With HSE06@PBE, we obtain for Y2Hf2O7 pyrochlore a computed band gap of 4.93 eV.
Calculations on HfPN3 in Amm2 with vdW-DF-cx yield a computed band gap of 0.68 eV.